Compound & Symmetry & System & Method & Volume [Å³/atom] \\
\hline
ScTiHf2Pd12 & I4/mmm, no. 139 & -1% uniaxial strain along [100] & DFT (r2SCAN) & 15 \\